First-principles data

1. Hg4S3Se in Pmn21: HISS+SOC volume 25.9 Å³/atom
2. tetragonal In₂CuAgTe₄ in I4̄, at p = 1 GPa: PET-OMat-S+D3(BJ) (machine-learned potential) volume 30.9 Å³/atom